Computed values

Ag<sub>2</sub>BeGeO<sub>4</sub> (Pc), bands: hse06, direction: fastest, kelvin: 600, field: 100, length: 50 by ensemble Monte Carlo (on r²SCAN's valleys corrected by HSE06) -> electron peak velocity v<sub>peak</sub> at 600 K 1.823 10⁷ cm/s, electric field to reach 90% of the maximum electron drift velocity at 600 K 360 kV/cm, 600 K electron drift velocity under an applied field of 100 kV/cm 0.52 10⁷ cm/s, average electron energy at 100 kV/cm and 600 K 0.090 eV, electron ⟨v⟩ over the first 50 nm travelled at F = 100 kV/cm and T = 600 K 0.49 10⁷ cm/s, electron mobility parallel to the electric field at 600 K (Monte Carlo) 54 cm2/V·s
orthorhombic Li2HgGeO4 (Pmn21, orthorhombic), bands: hse06, direction: fastest, kelvin: 600, field: 100, length: 50 by ensemble Monte Carlo (on r²SCAN's valleys corrected by HSE06) -> electron peak velocity v<sub>peak</sub> at 600 K 1.71 10⁷ cm/s, electric field to reach 90% of the maximum electron drift velocity at 600 K 390 kV/cm, field E<sub>p</sub> at the maximum of the 600 K electron velocity-field curve 540 kV/cm, relative decrease in electron velocity between the peak-velocity field and twice that field at 600 K 27 %, 600 K electron drift velocity under an applied field of 100 kV/cm 0.50 10⁷ cm/s, average electron energy at 100 kV/cm and 600 K 0.089 eV
Rb<sub>2</sub>Li<sub>2</sub>SiO<sub>4</sub> (P-1) by ensemble Monte Carlo (on r²SCAN's valleys corrected by HSE06) (remark: still rising where the simulation ends) -> electron peak velocity v<sub>peak</sub> at 600 K 1.252 10⁷ cm/s
Ag<sub>2</sub>ZnSiO<sub>4</sub> (Pc) by ensemble Monte Carlo (on r²SCAN's valleys corrected by HSE06) -> electron peak velocity v<sub>peak</sub> at 600 K 1.752 10⁷ cm/s, electric field to reach 90% of the maximum electron drift velocity at 600 K 360 kV/cm, electron mobility parallel to the electric field at 600 K (Monte Carlo) 45 cm2/V·s, average electron energy at 100 kV/cm and 600 K 0.089 eV, electron ⟨v⟩ over the first 50 nm travelled at F = 100 kV/cm and T = 600 K 0.41 10⁷ cm/s, 600 K electron drift velocity under an applied field of 100 kV/cm 0.43 10⁷ cm/s
ordered In<sub>0.75</sub>Al<sub>0.25</sub>P (P-43m), bands: hse06, direction: fastest, kelvin: 600, field: 100, length: 50, alpha: 0.38 by ensemble Monte Carlo (on r²SCAN's valleys corrected by HSE06, with an input set by hand) (remark: with an input chosen by hand) -> electron peak velocity v<sub>peak</sub> at 600 K 1.05 10⁷ cm/s, electric field to reach 90% of the maximum electron drift velocity at 600 K 12 kV/cm, field E<sub>p</sub> at the maximum of the 600 K electron velocity-field curve 17 kV/cm, relative decrease in electron velocity between the peak-velocity field and twice that field at 600 K 30 %, 600 K electron drift velocity under an applied field of 100 kV/cm 0.60 10⁷ cm/s, average electron energy at 100 kV/cm and 600 K 0.563 eV
CaBe<sub>2</sub>P<sub>2</sub> (P-3m1) by ensemble Monte Carlo (on r²SCAN's valleys corrected by HSE06) (remark: still rising where the simulation ends) -> electron peak velocity v<sub>peak</sub> at 600 K 0.84 10⁷ cm/s
Ba4SrO5 (R-3m), bands: hse06, direction: fastest, kelvin: 600, field: 100, length: 50 by ensemble Monte Carlo (on r²SCAN's valleys corrected by HSE06) (remark: still rising where the simulation ends) -> electron peak velocity v<sub>peak</sub> at 600 K 0.902 10⁷ cm/s
Sr<sub>5</sub>P<sub>8</sub> (C2/m) by ensemble Monte Carlo (on r²SCAN's valleys corrected by HSE06) (remark: still rising where the simulation ends) -> electron peak velocity v<sub>peak</sub> at 600 K 0.395 10⁷ cm/s